Simulation summary

transition-state theory on rev-vdW-DF2//r²SCAN+rVV10 run on bare Ru(0001), reaction phenol → C6H5O* + H* (by C-H scission), 1.01 nm² cell, gas at 10 Pa (remark: this method missed its lab check on sticking probabilities; assumes that the H is carried off; with estimated vibrations) finished: log10 of the net rate per site in s⁻¹, ignoring competing reactions (150 °C) = 4.3, log10 of the net rate per site in s⁻¹, ignoring competing reactions (250 °C) = 4.4, log10 of the net rate per site in s⁻¹, ignoring competing reactions (350 °C) = 4.3, log10 of the net rate per site in s⁻¹, ignoring competing reactions (450 °C) = 4.3
r²SCAN run on W(110)–amorphous HfO2–W(110) junction with O added at an areal density of 6.2 nm⁻², O atom (bonded to 2 W at 2.15 to 2.16 Å and 2 Hf at 2.21 to 2.35 Å; 1.6 Å into the amorphous HfO2 from the electrode's outer plane) in a stack (remark: one small model of the interface; the stack has a lower, rebuilt form) finished: Bader charge of O (ground state) = -1.30 e, gain of electrons on the atom with a core hole (in the bands within about 1 eV of the Fermi level) = -0.02
r²SCAN run on bixbyite indium oxide (Ia-3), vacant indium site (Va_In), indium site having 6 oxygen neighbours, mean distance 2.19 Å, excess of spin-up over spin-down worth 0 μB at charge -1 and 1 μB at charge -2, charge -1 relaxed to a metastable form (remark: one charge is never the lowest (negative U); a lower electronic state was found; less sure for a partly filled level; the host also self-traps holes; such barriers missed their lab check, and real ones can be far lower) finished: Marcus capture barrier (hole capture at charge -2) = 0.01 eV
r²SCAN on HSE06 geometries run on anatase titanium dioxide, nitrogen–hydrogen complex (N_O–H_i), charge +1, spin 1/2, about Cs symmetry, nucleus: O with 3 Ti at 1.92 to 1.99 Å, 2.61 Å from the atom with the most spin, mean of 2 alike (remark: this charge is never the stable one; in a test radical the isotropic part was over 25% off the all-electron value) finished: isotropic ¹⁷O hyperfine coupling a = -1.69 MHz, axial ¹⁷O hyperfine coupling b (A∥ = a + 2b) = -2.05 MHz
r²SCAN run on antipolar orthorhombic (Pbca) Hf0.5Zr0.5O2 with Gd on 6.25% of the cation sites and compensating vacancies on 1.56% of the O sites, clamped to the polar phase's (111) plane at -1% biaxial strain, in its own lowest orientation, one quasi-random Hf15Zr15Gd2O63 cell (remark: not checked against measurements) finished: energy relative to the polar Pca21 film = -8.9 meV per formula unit
harmonic transition-state theory on optB88-vdW//rev-vdW-DF2 run on decomposition of Mo(CO)2* to Mo(CO)* + CO* on the Si-terminated (10-11) facet of hexagonal-phase MoSi2 (remark: the same calculation in rev-vdW-DF2 missed its lab check on barriers; only an estimate, as no saddle converged) finished: log10 of the backward rate constant in s⁻¹ (300 °C, per site at unit coverages) = 10.5
r²SCAN run on Mg-doped polar orthorhombic HfO2 (Pca2₁) with Mg on 3.12% of cation sites and charge-compensating vacancies on 1.56% of O sites, (001) film, -1% biaxial strain, one Hf31MgO63 SQS, lowest-barrier unconstrained switching path found, 32 f.u. (remark: not checked against measurements; the path passes a structure below both polar states) finished: switching barrier = 32.0 meV per formula unit
a collision-limit estimate on CCSD(T)//PBE0-D3(BJ) run on gas-phase reaction SiMe3F → SiMe2F + Me (remark: not checked against measurements) finished: log10 of an upper bound on the high-pressure rate constant in s⁻¹ (200 °C) = -24.7, log10 of an upper bound on the high-pressure rate constant in s⁻¹ (300 °C) = -17.1, log10 of an upper bound on the high-pressure rate constant in s⁻¹ (400 °C) = -11.8
r²SCAN + transition-state theory run on oxygen vacancy in amorphous mixed In–Ga oxide, metal ratio In:Ga = 2:1, 180-atom cell, configuration 7 (remark: a learned potential made the glass; not checked against measurements; corrected for the glass's own relaxation) finished: activation energy of the defect's diffusivity (charge +2, 100 to 400 °C) = 1.20 eV, log10 of the diffusivity's Arrhenius prefactor in cm²/s (charge +2, 100 to 400 °C) = -1.3
rev-vdW-DF2 on r²SCAN+rVV10 geometries run on Bi adatom on pristine freestanding monolayer h-BN (remark: the same calculation in r2SCAN+rVV10 missed its lab check) finished: binding energy (at its deepest site, against the free atom, positive if bound) = 0.18 eV, energy relative to the free atom (at the transition state for passing through) = 10.15 eV
HSE06 on r²SCAN geometries run on amorphous In-Ga-Zn oxide (In:Ga:Zn = 2:1:2), Ga atom (with a share of the trapped electrons; neighbours O at 1.88, 1.90 and 1.92 Å; nearest metal In at 2.59 Å; 2.57 Å from the defect) at an O vacancy holding one H (charge -1; as H on metal; the missing O was bonded to 2 Ga and 1 Zn; nearest metals Zn at 1.7 Å, Ga at 1.8 Å, Ga at 2.6 Å, Zn at 2.9 Å and In at 3.2 Å) (remark: such values missed their lab check; a learned potential made the glass; it may ionize in a larger cell; metals trap two of the electrons, and in HSE06 such forms are almost never as stable as charge +1; includes a lasting rearrangement of the glass) finished: quadrupole coupling C_Q of ⁷¹Ga = -20.5 MHz, field-gradient asymmetry η = 0.47
PBEsol + Boltzmann transport run on fcc Cu(111) under a thin melt-quenched Al2O3 layer, layer of 51 atoms per nm², mean of 2 samples, 89 Å² surface cell (remark: the same calculation in r2SCAN missed its lab check; a learned potential made the layer) finished: diffuseness 1 - p of electron scattering (share of drift momentum lost, 0 if specular) = 0.633, added resistivity times thickness per surface of a thick film = 7.31 μΩ cm nm